Calculated properties

1. indium gallium zinc oxide (P2/m, #10), F-N pair (F_O–N_O), Ga and Zn ordered in rows, charge +1, spin 1/2, on the O site with 2 Ga and 2 Zn at a mean 2.03 Å and the O site with 3 In and 1 Zn at a mean 2.12 Å, about Cs symmetry, nucleus: Zn with 3 O at 1.94 to 2.15 Å, 1 N at 1.95 Å and 1 F at 2.20 Å, 1.95 Å from the atom with the most spin: HSE06 hybrid DFT (remark: the isotropic part lacks core polarization) isotropic ⁶⁷Zn hyperfine coupling a -27.8 MHz, axial ⁶⁷Zn hyperfine coupling b (A∥ = a + 2b) -1.44 MHz
2. wurtzite zinc(II) oxide (P63mc, #186), Ru-for-Zn substitution, charge +1, spin 5/2, about C3v symmetry, nucleus: Zn with 4 O at 1.95 to 2.01 Å, 3.3 Å from the atom with the most spin, mean of 6 alike: DD-PBE0 on HSE06 geometries (remark: the isotropic part lacks core polarization) isotropic ⁶⁷Zn hyperfine coupling a 0.22 MHz, axial ⁶⁷Zn hyperfine coupling b (A∥ = a + 2b) 0.20 MHz